hybrid DFT (HSE06) gives the V_N–Ca_Al center in aluminum nitride (charge -1, spin 1/2, about C1 symmetry, nucleus: N with 4 Al at 1.87 to 1.93 Å, 4.84 Å from the atom with the most spin) a ¹⁴N HFC principal value A_ii (lowest in magnitude) of 17.6 MHz, a ¹⁴N HFC principal value A_ii (second largest in magnitude) of 17.8 MHz, a principal ¹⁴N hyperfine coupling constant of largest magnitude of 22.6 MHz and a core-polarization contribution to the ¹⁴N isotropic hyperfine coupling constant of -1.21 MHz.
hybrid DFT (HSE06) gives the Hᵢ–C_N center in c-boron nitride (charge -1, spin 1/2, about Cs symmetry, nucleus: N with 4 B at 1.55 to 1.57 Å, 2.54 Å from the atom with the most spin) (remark: this charge is never the stable one) a ¹⁴N HFC principal value A_ii (lowest in magnitude) of 8.70 MHz, a ¹⁴N HFC principal value A_ii (second largest in magnitude) of 8.71 MHz, a principal ¹⁴N hyperfine coupling constant of largest magnitude of 10.5 MHz and a core-polarization contribution to the ¹⁴N isotropic hyperfine coupling constant of -0.18 MHz.
hybrid DFT (HSE06) gives the Sc_Ga–Mn_Ga center in gallium nitride (charge 0, spin 2, about Cs symmetry, nucleus: N with 3 Ga at 1.95 Å and 1 Mn at 2.04 Å, 2.04 Å from the atom with the most spin) a ¹⁴N HFC principal value A_ii (lowest in magnitude) of 2.90 MHz, a ¹⁴N HFC principal value A_ii (second largest in magnitude) of 3.83 MHz, a principal ¹⁴N hyperfine coupling constant of largest magnitude of 5.54 MHz and a core-polarization contribution to the ¹⁴N isotropic hyperfine coupling constant of -0.56 MHz.